Compound  System  Theory  Remark  Core-level C 1s binding-energy shift (relative to C bonded to 3 H and N in gaseous Mo(NtBu)2(NMe2)2) [eV]
(101) face of alpha-cristobalite SiO₂ carrying 4.9 hydroxyls per square nanometre as single silanols  C atom (in C10H23MoN3; bonded to 3 H and N) of the adsorbed product of the step O-Mo(NtBu)2(NMe2)* + O → O-Mo(NtBu)2(NMeCH2)* + OH (earlier: Mo(NtBu)2(NMe2)2 binds at O-H and loses NMe2 as HNMe2), adsorbate coverage of 0.61 per nm²  HSE06 ΔSCF on r2SCAN+rVV10 geometries  not checked against measurements; the product may have lower forms  1.19